We ran binary-encounter-Bethe (BEB) theory on G0W0 levels//ωB97X-D3(BJ) on gaseous MoCpCl(CO)3 (name: tricarbonylchloro(cyclopentadienyl)molybdenum) (remark: not checked against measurements) and found that its electron-impact ionization rate constant (Maxwellian EEDF, Te = 2 eV) is 1.2e-15 m³/s, its electron-impact ionization rate constant (Maxwellian EEDF, Te = 3 eV) is 8e-15 m³/s, its electron-impact ionization rate constant (Maxwellian EEDF, Te = 5 eV) is 4.4e-14 m³/s and its electron-impact ionization rate constant (Maxwellian EEDF, Te = 10 eV) is 2.1e-13 m³/s.
We ran binary-encounter-Bethe (BEB) theory on G0W0 levels//ωB97X-D3(BJ) on gaseous MoMeF (name: fluoro(methyl)molybdenum) (remark: not checked against measurements) and found that its electron-impact ionization rate constant (Maxwellian EEDF, Te = 2 eV) is 5.5e-16 m³/s, its electron-impact ionization rate constant (Maxwellian EEDF, Te = 3 eV) is 3.5e-15 m³/s, its electron-impact ionization rate constant (Maxwellian EEDF, Te = 5 eV) is 1.8e-14 m³/s and its electron-impact ionization rate constant (Maxwellian EEDF, Te = 10 eV) is 8.2e-14 m³/s.
When gaseous ScFCl2 (name: dichlorofluoroscandium) is calculated with binary-encounter-Bethe (BEB) theory on G0W0 levels//ωB97X-D3(BJ) (remark: not checked against measurements), the electron-impact ionization rate constant (Maxwellian EEDF, Te = 2 eV) is 1.7e-16 m³/s, the electron-impact ionization rate constant (Maxwellian EEDF, Te = 3 eV) is 1.8e-15 m³/s, the electron-impact ionization rate constant (Maxwellian EEDF, Te = 5 eV) is 1.4e-14 m³/s and the electron-impact ionization rate constant (Maxwellian EEDF, Te = 10 eV) is 7.6e-14 m³/s.
We ran binary-encounter-Bethe (BEB) theory on G0W0 levels//ωB97X-D3(BJ) on gaseous ZrCl2(NH2)2 (name: diamidodichlorozirconium) (remark: not checked against measurements) and found that its electron-impact ionization rate constant (Maxwellian EEDF, Te = 2 eV) is 4.1e-16 m³/s, its electron-impact ionization rate constant (Maxwellian EEDF, Te = 3 eV) is 3.6e-15 m³/s, its electron-impact ionization rate constant (Maxwellian EEDF, Te = 5 eV) is 2.4e-14 m³/s and its electron-impact ionization rate constant (Maxwellian EEDF, Te = 10 eV) is 1.2e-13 m³/s.
When gaseous GeMe3(SiMe3) (name: trimethyl(trimethylsilyl)germane) is calculated with binary-encounter-Bethe (BEB) theory on G0W0 levels//ωB97X-D3(BJ) (remark: not checked against measurements), the electron-impact ionization rate constant (Maxwellian EEDF, Te = 2 eV) is 7.6e-16 m³/s, the electron-impact ionization rate constant (Maxwellian EEDF, Te = 3 eV) is 6.1e-15 m³/s, the electron-impact ionization rate constant (Maxwellian EEDF, Te = 5 eV) is 3.9e-14 m³/s and the electron-impact ionization rate constant (Maxwellian EEDF, Te = 10 eV) is 2e-13 m³/s.
We ran binary-encounter-Bethe (BEB) theory on G0W0 levels//ωB97X-D3(BJ) on gaseous PtCl2(PMe3) (name: dichloro(trimethylphosphine)platinum) (remark: not checked against measurements) and found that its electron-impact ionization rate constant (Maxwellian EEDF, Te = 2 eV) is 1e-15 m³/s, its electron-impact ionization rate constant (Maxwellian EEDF, Te = 3 eV) is 7.4e-15 m³/s, its electron-impact ionization rate constant (Maxwellian EEDF, Te = 5 eV) is 4.4e-14 m³/s and its electron-impact ionization rate constant (Maxwellian EEDF, Te = 10 eV) is 2.1e-13 m³/s.
We ran binary-encounter-Bethe (BEB) theory on G0W0 levels//ωB97X-D3(BJ) on gaseous Hf(OMe)4(OH2) (name: aquatetramethoxohafnium) (remark: not checked against measurements) and found that its electron-impact ionization rate constant (Maxwellian EEDF, Te = 2 eV) is 5.9e-16 m³/s, its electron-impact ionization rate constant (Maxwellian EEDF, Te = 3 eV) is 4.9e-15 m³/s, its electron-impact ionization rate constant (Maxwellian EEDF, Te = 5 eV) is 3.3e-14 m³/s and its electron-impact ionization rate constant (Maxwellian EEDF, Te = 10 eV) is 1.7e-13 m³/s.
When gaseous HfF(NMe2)3 (name: tris(dimethylamido)fluorohafnium) is calculated with binary-encounter-Bethe (BEB) theory on G0W0 levels//ωB97X-D3(BJ) (remark: not checked against measurements), the electron-impact ionization rate constant (Maxwellian EEDF, Te = 2 eV) is 1.1e-15 m³/s, the electron-impact ionization rate constant (Maxwellian EEDF, Te = 3 eV) is 7.4e-15 m³/s, the electron-impact ionization rate constant (Maxwellian EEDF, Te = 5 eV) is 4.4e-14 m³/s and the electron-impact ionization rate constant (Maxwellian EEDF, Te = 10 eV) is 2.2e-13 m³/s.
We ran binary-encounter-Bethe (BEB) theory on G0W0 levels//ωB97X-D3(BJ) on gaseous RuCpMe(CO)2 (name: dicarbonyl(cyclopentadienyl)(methyl)ruthenium) (remark: not checked against measurements) and found that its electron-impact ionization rate constant (Maxwellian EEDF, Te = 2 eV) is 1e-15 m³/s, its electron-impact ionization rate constant (Maxwellian EEDF, Te = 3 eV) is 6.9e-15 m³/s, its electron-impact ionization rate constant (Maxwellian EEDF, Te = 5 eV) is 4e-14 m³/s and its electron-impact ionization rate constant (Maxwellian EEDF, Te = 10 eV) is 1.9e-13 m³/s.
When gaseous C2F3 (name: trifluorovinyl radical) is calculated with binary-encounter-Bethe (BEB) theory on G0W0 levels//ωB97X-D3(BJ) (remark: not checked against measurements), the electron-impact ionization rate constant (Maxwellian EEDF, Te = 2 eV) is 6.3e-17 m³/s, the electron-impact ionization rate constant (Maxwellian EEDF, Te = 3 eV) is 6e-16 m³/s, the electron-impact ionization rate constant (Maxwellian EEDF, Te = 5 eV) is 4.7e-15 m³/s and the electron-impact ionization rate constant (Maxwellian EEDF, Te = 10 eV) is 3.1e-14 m³/s.
We ran binary-encounter-Bethe (BEB) theory on G0W0 levels//ωB97X-D3(BJ) on gaseous SiF3(OiPr) (name: trifluoro(isopropoxy)silane) (remark: not checked against measurements) and found that its electron-impact ionization rate constant (Maxwellian EEDF, Te = 2 eV) is 9.2e-17 m³/s, its electron-impact ionization rate constant (Maxwellian EEDF, Te = 3 eV) is 1.2e-15 m³/s, its electron-impact ionization rate constant (Maxwellian EEDF, Te = 5 eV) is 1.1e-14 m³/s and its electron-impact ionization rate constant (Maxwellian EEDF, Te = 10 eV) is 7.6e-14 m³/s.
When gaseous NbCl5(OMe2) (name: pentachloro(dimethyl ether)niobium) is calculated with binary-encounter-Bethe (BEB) theory on Hartree-Fock orbitals with an ωB97M-V threshold (remark: not checked against measurements), the electron-impact ionization rate constant (Maxwellian EEDF, Te = 2 eV) is 3.3e-16 m³/s, the electron-impact ionization rate constant (Maxwellian EEDF, Te = 3 eV) is 3.5e-15 m³/s, the electron-impact ionization rate constant (Maxwellian EEDF, Te = 5 eV) is 2.8e-14 m³/s and the electron-impact ionization rate constant (Maxwellian EEDF, Te = 10 eV) is 1.6e-13 m³/s.
We ran binary-encounter-Bethe (BEB) theory on G0W0 levels//ωB97X-D3(BJ) on gaseous PdBr2 (name: palladium dibromide) (remark: not checked against measurements) and found that its electron-impact ionization rate constant (Maxwellian EEDF, Te = 2 eV) is 5.6e-16 m³/s, its electron-impact ionization rate constant (Maxwellian EEDF, Te = 3 eV) is 4.3e-15 m³/s, its electron-impact ionization rate constant (Maxwellian EEDF, Te = 5 eV) is 2.5e-14 m³/s and its electron-impact ionization rate constant (Maxwellian EEDF, Te = 10 eV) is 1.2e-13 m³/s.
When gaseous ZrCp(OH) (name: (cyclopentadienyl)(hydroxo)zirconium) is calculated with binary-encounter-Bethe (BEB) theory on G0W0 levels//ωB97X-D3(BJ) (remark: not checked against measurements), the electron-impact ionization rate constant (Maxwellian EEDF, Te = 2 eV) is 2.7e-15 m³/s, the electron-impact ionization rate constant (Maxwellian EEDF, Te = 3 eV) is 1.2e-14 m³/s, the electron-impact ionization rate constant (Maxwellian EEDF, Te = 5 eV) is 4.7e-14 m³/s and the electron-impact ionization rate constant (Maxwellian EEDF, Te = 10 eV) is 1.8e-13 m³/s.
We ran binary-encounter-Bethe (BEB) theory on G0W0 levels//ωB97X-D3(BJ) on gaseous OsO2 (name: osmium dioxide) (remark: not checked against measurements) and found that its electron-impact ionization rate constant (Maxwellian EEDF, Te = 2 eV) is 1.7e-16 m³/s, its electron-impact ionization rate constant (Maxwellian EEDF, Te = 3 eV) is 1.5e-15 m³/s, its electron-impact ionization rate constant (Maxwellian EEDF, Te = 5 eV) is 1e-14 m³/s and its electron-impact ionization rate constant (Maxwellian EEDF, Te = 10 eV) is 5.5e-14 m³/s.
We ran binary-encounter-Bethe (BEB) theory on G0W0 levels//ωB97X-D3(BJ) on gaseous ZnMe(Me-amd) (name: (N,N'-dimethylacetamidinato)(methyl)zinc) (remark: not checked against measurements) and found that its electron-impact ionization rate constant (Maxwellian EEDF, Te = 2 eV) is 7.6e-16 m³/s, its electron-impact ionization rate constant (Maxwellian EEDF, Te = 3 eV) is 5.1e-15 m³/s, its electron-impact ionization rate constant (Maxwellian EEDF, Te = 5 eV) is 3e-14 m³/s and its electron-impact ionization rate constant (Maxwellian EEDF, Te = 10 eV) is 1.5e-13 m³/s.
When gaseous HfMe (name: methylhafnium) is calculated with binary-encounter-Bethe (BEB) theory on G0W0 levels//ωB97X-D3(BJ) (remark: not checked against measurements), the electron-impact ionization rate constant (Maxwellian EEDF, Te = 2 eV) is 2.6e-15 m³/s, the electron-impact ionization rate constant (Maxwellian EEDF, Te = 3 eV) is 1.1e-14 m³/s, the electron-impact ionization rate constant (Maxwellian EEDF, Te = 5 eV) is 3.8e-14 m³/s and the electron-impact ionization rate constant (Maxwellian EEDF, Te = 10 eV) is 1.2e-13 m³/s.
We ran binary-encounter-Bethe (BEB) theory on G0W0 levels//ωB97X-D3(BJ) on gaseous SiCl(SH) (name: chloro(sulfanyl)silicon) (remark: not checked against measurements) and found that its electron-impact ionization rate constant (Maxwellian EEDF, Te = 2 eV) is 4e-16 m³/s, its electron-impact ionization rate constant (Maxwellian EEDF, Te = 3 eV) is 3.1e-15 m³/s, its electron-impact ionization rate constant (Maxwellian EEDF, Te = 5 eV) is 1.9e-14 m³/s and its electron-impact ionization rate constant (Maxwellian EEDF, Te = 10 eV) is 9.1e-14 m³/s.
When gaseous CoF2(NH2) (name: amidodifluorocobalt) is calculated with binary-encounter-Bethe (BEB) theory on G0W0 levels//ωB97X-D3(BJ) (remark: not checked against measurements), the electron-impact ionization rate constant (Maxwellian EEDF, Te = 2 eV) is 6.7e-17 m³/s, the electron-impact ionization rate constant (Maxwellian EEDF, Te = 3 eV) is 7.6e-16 m³/s, the electron-impact ionization rate constant (Maxwellian EEDF, Te = 5 eV) is 6.5e-15 m³/s and the electron-impact ionization rate constant (Maxwellian EEDF, Te = 10 eV) is 4.2e-14 m³/s.
We ran binary-encounter-Bethe (BEB) theory on G0W0 levels//ωB97X-D3(BJ) on gaseous HfCp2H2 (name: bis(cyclopentadienyl)dihydridohafnium) (remark: not checked against measurements) and found that its electron-impact ionization rate constant (Maxwellian EEDF, Te = 2 eV) is 1.3e-15 m³/s, its electron-impact ionization rate constant (Maxwellian EEDF, Te = 3 eV) is 8.9e-15 m³/s, its electron-impact ionization rate constant (Maxwellian EEDF, Te = 5 eV) is 5e-14 m³/s and its electron-impact ionization rate constant (Maxwellian EEDF, Te = 10 eV) is 2.3e-13 m³/s.
When gaseous Ge(SiH3) (name: (silyl)germanium) is calculated with binary-encounter-Bethe (BEB) theory on G0W0 levels//ωB97X-D3(BJ) (remark: not checked against measurements), the electron-impact ionization rate constant (Maxwellian EEDF, Te = 2 eV) is 9e-16 m³/s, the electron-impact ionization rate constant (Maxwellian EEDF, Te = 3 eV) is 5.1e-15 m³/s, the electron-impact ionization rate constant (Maxwellian EEDF, Te = 5 eV) is 2.4e-14 m³/s and the electron-impact ionization rate constant (Maxwellian EEDF, Te = 10 eV) is 9.4e-14 m³/s.
When gaseous GaF3 (name: gallium trifluoride) is calculated with binary-encounter-Bethe (BEB) theory on Hartree-Fock orbitals with an ωB97M-V threshold (remark: not checked against measurements; its ionization threshold is unsure), the electron-impact ionization rate constant (Maxwellian EEDF, Te = 2 eV) is 1.1e-17 m³/s, the electron-impact ionization rate constant (Maxwellian EEDF, Te = 3 eV) is 2e-16 m³/s and the electron-impact ionization rate constant (Maxwellian EEDF, Te = 5 eV) is 2.5e-15 m³/s.
When gaseous SiMe2(OMe) (name: methoxodimethylsilicon) is calculated with binary-encounter-Bethe (BEB) theory on G0W0 levels//ωB97X-D3(BJ) (remark: not checked against measurements), the electron-impact ionization rate constant (Maxwellian EEDF, Te = 2 eV) is 5.4e-16 m³/s, the electron-impact ionization rate constant (Maxwellian EEDF, Te = 3 eV) is 3.5e-15 m³/s, the electron-impact ionization rate constant (Maxwellian EEDF, Te = 5 eV) is 2.1e-14 m³/s and the electron-impact ionization rate constant (Maxwellian EEDF, Te = 10 eV) is 1e-13 m³/s.
When gaseous RhCp(CO)(PMe3) (name: carbonyl(cyclopentadienyl)(trimethylphosphine)rhodium) is calculated with binary-encounter-Bethe (BEB) theory on G0W0 levels//ωB97X-D3(BJ) (remark: not checked against measurements), the electron-impact ionization rate constant (Maxwellian EEDF, Te = 2 eV) is 2.3e-15 m³/s, the electron-impact ionization rate constant (Maxwellian EEDF, Te = 3 eV) is 1.3e-14 m³/s, the electron-impact ionization rate constant (Maxwellian EEDF, Te = 5 eV) is 6.3e-14 m³/s and the electron-impact ionization rate constant (Maxwellian EEDF, Te = 10 eV) is 2.8e-13 m³/s.
We ran binary-encounter-Bethe (BEB) theory on G0W0 levels//ωB97X-D3(BJ) on gaseous SF2Br (name: bromodifluorosulfur) (remark: not checked against measurements) and found that its electron-impact ionization rate constant (Maxwellian EEDF, Te = 2 eV) is 1.2e-16 m³/s, its electron-impact ionization rate constant (Maxwellian EEDF, Te = 3 eV) is 1.2e-15 m³/s, its electron-impact ionization rate constant (Maxwellian EEDF, Te = 5 eV) is 9.4e-15 m³/s and its electron-impact ionization rate constant (Maxwellian EEDF, Te = 10 eV) is 5.5e-14 m³/s.
When gaseous Ag(O2CH) (name: (formato)silver) is calculated with binary-encounter-Bethe (BEB) theory on G0W0 levels//ωB97X-D3(BJ) (remark: not checked against measurements), the electron-impact ionization rate constant (Maxwellian EEDF, Te = 2 eV) is 2.4e-16 m³/s, the electron-impact ionization rate constant (Maxwellian EEDF, Te = 3 eV) is 2.1e-15 m³/s, the electron-impact ionization rate constant (Maxwellian EEDF, Te = 5 eV) is 1.4e-14 m³/s and the electron-impact ionization rate constant (Maxwellian EEDF, Te = 10 eV) is 7.3e-14 m³/s.
We ran binary-encounter-Bethe (BEB) theory on G0W0 levels//ωB97X-D3(BJ) on gaseous CoMe(CO)3 (name: tricarbonyl(methyl)cobalt) (remark: not checked against measurements; a ground state's spin is unsure) and found that its electron-impact ionization rate constant (Maxwellian EEDF, Te = 2 eV) is 5.2e-16 m³/s, its electron-impact ionization rate constant (Maxwellian EEDF, Te = 3 eV) is 3.3e-15 m³/s, its electron-impact ionization rate constant (Maxwellian EEDF, Te = 5 eV) is 1.9e-14 m³/s and its electron-impact ionization rate constant (Maxwellian EEDF, Te = 10 eV) is 1e-13 m³/s.
We ran binary-encounter-Bethe (BEB) theory on G0W0 levels//ωB97X-D3(BJ) on gaseous Ta(NEt)F3 (name: (ethylimido)trifluorotantalum) (remark: not checked against measurements) and found that its electron-impact ionization rate constant (Maxwellian EEDF, Te = 2 eV) is 2.2e-16 m³/s, its electron-impact ionization rate constant (Maxwellian EEDF, Te = 3 eV) is 2e-15 m³/s, its electron-impact ionization rate constant (Maxwellian EEDF, Te = 5 eV) is 1.5e-14 m³/s and its electron-impact ionization rate constant (Maxwellian EEDF, Te = 10 eV) is 8.7e-14 m³/s.
We ran binary-encounter-Bethe (BEB) theory on G0W0 levels//ωB97X-D3(BJ) on gaseous [GaH3]2 (name: gallium trihydride dimer) (remark: not checked against measurements) and found that its electron-impact ionization rate constant (Maxwellian EEDF, Te = 2 eV) is 1.8e-16 m³/s, its electron-impact ionization rate constant (Maxwellian EEDF, Te = 3 eV) is 1.7e-15 m³/s, its electron-impact ionization rate constant (Maxwellian EEDF, Te = 5 eV) is 1.2e-14 m³/s and its electron-impact ionization rate constant (Maxwellian EEDF, Te = 10 eV) is 6.2e-14 m³/s.
When gaseous MoCl5(NHMe) (name: pentachloro(methylamido)molybdenum) is calculated with binary-encounter-Bethe (BEB) theory on G0W0 levels//ωB97X-D3(BJ) (remark: not checked against measurements), the electron-impact ionization rate constant (Maxwellian EEDF, Te = 2 eV) is 6.6e-16 m³/s, the electron-impact ionization rate constant (Maxwellian EEDF, Te = 3 eV) is 5.9e-15 m³/s, the electron-impact ionization rate constant (Maxwellian EEDF, Te = 5 eV) is 4e-14 m³/s and the electron-impact ionization rate constant (Maxwellian EEDF, Te = 10 eV) is 2.1e-13 m³/s.
When gaseous Pd(O2CH) (name: (formato)palladium) is calculated with binary-encounter-Bethe (BEB) theory on G0W0 levels//ωB97X-D3(BJ) (remark: not checked against measurements), the electron-impact ionization rate constant (Maxwellian EEDF, Te = 2 eV) is 3.5e-16 m³/s, the electron-impact ionization rate constant (Maxwellian EEDF, Te = 3 eV) is 2.7e-15 m³/s, the electron-impact ionization rate constant (Maxwellian EEDF, Te = 5 eV) is 1.7e-14 m³/s and the electron-impact ionization rate constant (Maxwellian EEDF, Te = 10 eV) is 8.3e-14 m³/s.
We ran binary-encounter-Bethe (BEB) theory on G0W0 levels//ωB97X-D3(BJ) on gaseous TeBr4 (name: tellurium tetrabromide) (remark: not checked against measurements) and found that its electron-impact ionization rate constant (Maxwellian EEDF, Te = 2 eV) is 8.9e-16 m³/s, its electron-impact ionization rate constant (Maxwellian EEDF, Te = 3 eV) is 6.9e-15 m³/s, its electron-impact ionization rate constant (Maxwellian EEDF, Te = 5 eV) is 4.1e-14 m³/s and its electron-impact ionization rate constant (Maxwellian EEDF, Te = 10 eV) is 1.9e-13 m³/s.